Computed values

Task: estimate the r2SCAN+D3(BJ)-ATM result for InPd7Sb2As2 (space group C2/m, #12).
Answer: formation energy -0.41 eV per atom

Q: What does DFT (PBEsol) give for Zn4Ag3PdSr2 (space group P-4m2, #115)?
A: The formation energy is -0.26 eV per atom.

Task: estimate the DFT-LDA result for Rh5Si3 (space group Pbam, #55) (remark: doubtful: it includes the strain energy of another functional's geometry).
Answer: formation energy -0.79 eV per atom

Q: What does PET-OMat-S (machine-learned potential) give for Cr4Mo3V2 (space group P-3m1, #164)?
A: The formation energy is -0.03 eV per atom.